Compound; Theory; Remark; Static dielectric constant
amorphous silicon aluminum calcium oxide (Si0.54Al0.3Ca0.16O1.69); r²SCAN; a learned potential made the glass; 6.499
amorphous In74Zn20W6 oxide; r²SCAN; a learned potential made the glass; 17.839